Simulation summary

Compound & Symmetry & System & Theory & Remark & Hole mass (harmonic mean over directions) [m_e] \\
\hline
barium hafnium zirconium oxide Ba₂HfZrO₆ & No. 123 & at 1.5 GPa & LDA & doubtful & 1.162 \\